Calculated properties

Task: estimate the r2SCAN meta-GGA result for MgPdCuGe [F-43m].
Answer: density 7.575 g/cm³, mean distance to the nearest neighbour 2.668 Å, lattice constant a 6.163 Å and mean distance from the Ge site to its 8 nearest neighbours 2.668 Å

Task: estimate the r2SCAN meta-GGA result for SnSi2Ge2O9 [C2].
Answer: density 4.589 g/cm³, mean distance to the nearest neighbour 1.712 Å, lattice constant a 7.258 Å, lattice constant b 11.36 Å, lattice constant c 4.497 Å and β of the conventional cell 115.1 °

Q: What does r2SCAN meta-GGA give for Mg4ZnS4Se [R3m]?
A: The density is 2.703 g/cm³, the mean distance to the nearest neighbour is 2.428 Å, the lattice constant a is 4.007 Å, the lattice constant c is 49.03 Å and the mean distance from the Mg site to its 4 nearest neighbours is 2.459 Å.

Q: What does r2SCAN meta-GGA give for Li3Lu2ScPt3Si3 [Imm2]?
A: The density is 9.693 g/cm³, the mean distance to the nearest neighbour is 2.682 Å, the lattice constant a is 4.436 Å, the lattice constant b is 13.33 Å, the lattice constant c is 6.288 Å and the mean distance from the Si site to its first shell of neighbours is 2.804 Å.

Task: estimate the r2SCAN meta-GGA result for MoAu [P2_1/m].
Answer: density 14.38 g/cm³, mean distance to the nearest neighbour 2.623 Å, lattice constant a 2.773 Å, lattice constant b 3.106 Å, lattice constant c 7.870 Å and β of the conventional cell 93.28 °

Q: What does DFT (PBEsol) give for In3As2S [P-3m1]?
A: The density is 6.580 g/cm³, the mean distance to the nearest neighbour is 2.787 Å, the lattice constant a is 3.984 Å, the lattice constant c is 9.664 Å and the mean distance from the In site to its 6 nearest neighbours is 2.808 Å.

Q: What does r2SCAN meta-GGA give for rock-salt cesium fluoride [Fm-3m] ((001)-plane biaxial strain: +1.5%)?
A: The density is 4.535 g/cm³, the mean distance to the nearest neighbour is 2.985 Å, the shortest distance from F to its first shell of neighbours is 2.985 Å, the longest distance from F to its first shell of neighbours is 3.052 Å and the strain normal to the (001) plane is -0.723 %.
Experiment gives unstrained CsF (Fm-3m) a density of 4.64 g/cm³ (single crystal).

Task: estimate the r2SCAN meta-GGA result for MoMnIrNi [Pmmm] (remark: doubtful).
Answer: density 12.63 g/cm³, mean distance to the nearest neighbour 2.642 Å, lattice constant a 3.726 Å, lattice constant b 3.747 Å, lattice constant c 3.784 Å and mean distance from the Mo site to its 12 nearest neighbours 2.654 Å

Q: What does r2SCAN meta-GGA give for Li2RaPbSe4 [I-42m]?
A: The density is 5.458 g/cm³, the mean distance to the nearest neighbour is 2.738 Å, the lattice constant a is 7.248 Å, the lattice constant c is 8.839 Å and the mean distance from the Pb site to its 4 nearest neighbours is 2.632 Å.

Task: estimate the HSE06 hybrid DFT result for Cd3Zn2SeS3Te [Cm].
Answer: density 5.040 g/cm³, mean distance to the nearest neighbour 2.472 Å, lattice constant a 21.80 Å, lattice constant b 4.147 Å, lattice constant c 5.827 Å and β of the conventional cell 105.4 °

Task: estimate the r2SCAN meta-GGA result for Cd3Be4S6Se [R3m].
Answer: density 3.983 g/cm³, mean distance to the nearest neighbour 2.212 Å, lattice constant a 3.743 Å, lattice constant c 66.46 Å and mean distance from the Be site to its 4 nearest neighbours 2.220 Å

Q: What does r2SCAN meta-GGA give for HfNb3C2N2 [Pmmm]?
A: The density is 9.388 g/cm³, the mean distance to the nearest neighbour is 2.220 Å, the lattice constant a is 3.175 Å, the lattice constant b is 4.473 Å, the lattice constant c is 6.342 Å and the mean distance from the Nb site to its 6 nearest neighbours is 2.240 Å.

Q: What does r2SCAN meta-GGA give for Ga7P6Sb [R3m]?
A: The density is 4.416 g/cm³, the mean distance to the nearest neighbour is 2.374 Å, the lattice constant a is 3.921 Å, the lattice constant c is 67.41 Å and the mean distance from the Ga site to its 4 nearest neighbours is 2.405 Å.

Task: estimate the HSE06 hybrid DFT result for dolomite (CaMgC2O6).
Answer: density 2.850 g/cm³, mean distance to the nearest neighbour 1.471 Å, lattice constant a 4.809 Å, lattice constant c 16.09 Å and mean distance from the Ca site to its 6 nearest neighbours 2.389 Å
Experiment gives it a density of 2.8 g/cm³ (dolomite, average for mineral) and a = 4.808, c = 16.01 Å (dolomite, 299 K, X-ray diffraction).

Task: estimate the r2SCAN meta-GGA result for CaLiBi [I4/mmm].
Answer: density 5.083 g/cm³, mean distance to the nearest neighbour 3.126 Å, lattice constant a 4.500 Å, lattice constant c 16.52 Å and mean distance from the Li site to its 12 nearest neighbours 3.294 Å

Q: What does HSE06 hybrid DFT give for Mg2LiInSe4 [Cm]?
A: The density is 3.830 g/cm³, the mean distance to the nearest neighbour is 2.549 Å, the lattice constant a is 15.46 Å, the lattice constant b is 4.213 Å, the lattice constant c is 7.338 Å and the β of the conventional cell is 118.1 °.

Task: estimate the DFT (PBEsol) result for rutile NbO2 [P42/mnm].
Answer: density 5.932 g/cm³, mean distance to the nearest neighbour 2.012 Å, lattice constant a 4.922 Å, lattice constant c 2.886 Å and mean distance from the Nb site to its 6 nearest neighbours 2.043 Å
In experiments on it, the density is 5.9 g/cm³ (rutile type) and a = 4.84, c = 2.99 Å (rutile type, powder).

Task: estimate the DFT (PBEsol) result for Cd3SSeTe [P3m1].
Answer: density 6.961 g/cm³, mean distance to the nearest neighbour 2.798 Å, lattice constant a 3.987 Å, lattice constant c 9.981 Å and mean distance from the Cd site to its first shell of neighbours 2.848 Å

Q: What does r2SCAN meta-GGA give for Hf5Zn [P-62m]?
A: The density is 12.65 g/cm³, the mean distance to the nearest neighbour is 3.034 Å, the lattice constant a is 5.399 Å, the lattice constant c is 4.982 Å and the mean distance from the Hf site to its 12 nearest neighbours is 3.100 Å.

Task: estimate the r2SCAN meta-GGA result for Sr3In [P4/mmm].
Answer: density 3.495 g/cm³, mean distance to the nearest neighbour 3.663 Å, lattice constant a 4.120 Å, lattice constant c 10.57 Å and mean distance from the In site to its 8 nearest neighbours 3.511 Å

Q: What does r2SCAN meta-GGA give for LuAgSSe [R-3m]?
A: The density is 7.277 g/cm³, the mean distance to the nearest neighbour is 2.680 Å, the lattice constant a is 4.320 Å, the lattice constant c is 33.36 Å and the mean distance from the Lu site to its 7 nearest neighbours is 2.835 Å.

Task: estimate the r2SCAN meta-GGA result for Ni3CuSn2 [P6/mmm].
Answer: density 8.319 g/cm³, mean distance to the nearest neighbour 2.558 Å, lattice constant a 5.097 Å, lattice constant c 4.233 Å and mean distance from the Cu site to its 6 nearest neighbours 2.548 Å

Task: estimate the r2SCAN meta-GGA result for Mo3W [Pm-3n].
Answer: density 12.27 g/cm³, mean distance to the nearest neighbour 2.592 Å, lattice constant a 5.035 Å and mean distance from Mo to its 14 nearest neighbours 2.926 Å

Task: estimate the r2SCAN meta-GGA result for sodium hydrosulfide [I4mm].
Answer: density 1.665 g/cm³, mean distance to the nearest neighbour 1.732 Å, lattice constant a 4.034 Å, lattice constant c 6.868 Å and mean distance from the Na site to its 10 nearest neighbours 2.905 Å
When NaHS (R-3m) is measured, the density is 1.79 g/cm³ (given as specific gravity).

Q: What does HSE06 hybrid DFT give for Ca2OS [R-3m]?
A: The density is 2.929 g/cm³, the mean distance to the nearest neighbour is 2.575 Å, the lattice constant a is 3.697 Å, the lattice constant c is 18.42 Å and the mean distance from the Ca site to its 6 nearest neighbours is 2.634 Å.

Task: estimate the r2SCAN meta-GGA result for KS8 [I4/mmm].
Answer: density 1.815 g/cm³, mean distance to the nearest neighbour 2.060 Å, lattice constant a 7.205 Å, lattice constant c 10.42 Å and mean distance from the S site to its first shell of neighbours 1.912 Å

Task: estimate the r2SCAN meta-GGA result for Pt4Si [I4/m].
Answer: density 17.62 g/cm³, mean distance to the nearest neighbour 2.365 Å, lattice constant a 5.825 Å, lattice constant c 4.491 Å and mean distance from the Si site to its 12 nearest neighbours 2.798 Å

Q: What does r2SCAN meta-GGA give for NaBeAs [P4/nmm]?
A: The density is 3.440 g/cm³, the mean distance to the nearest neighbour is 2.553 Å, the lattice constant a is 3.889 Å, the lattice constant c is 6.824 Å and the shortest distance from Be to another atom is 2.356 Å.
Experiment gives NaBeAs (Ni2In type, P63/mmc) a density of 3.16 g/cm³ (directly measured density).

Q: What does r2SCAN meta-GGA give for Mg4ClF7 [Pm] (remark: doubtful: two programs disagree under PBEsol)?
A: The density is 2.692 g/cm³ and the lattice constant c is 9.745 Å.

Q: What does r2SCAN meta-GGA give for Sn3HfO8 [Immm]?
A: The density is 7.494 g/cm³, the mean distance to the nearest neighbour is 2.064 Å, the lattice constant a is 6.417 Å, the lattice constant b is 6.752 Å, the lattice constant c is 6.777 Å and the mean distance from the Hf site to its 6 nearest neighbours is 2.081 Å.

Q: What does DFT (PBEsol) give for Zr4Mo4Al3Ga [Amm2]?
A: The density is 7.036 g/cm³, the mean distance to the nearest neighbour is 2.715 Å, the lattice constant a is 5.363 Å, the lattice constant b is 5.364 Å, the lattice constant c is 14.76 Å and the mean distance from the Mo site to its 8 nearest neighbours is 2.696 Å.

Q: What does HSE06 hybrid DFT give for ZnCdTi4O10 [Amm2]?
A: The density is 3.951 g/cm³, the mean distance to the nearest neighbour is 1.825 Å, the lattice constant a is 11.64 Å, the lattice constant b is 3.671 Å, the lattice constant c is 10.41 Å and the mean distance from Zn to its 4 nearest neighbours is 2.059 Å.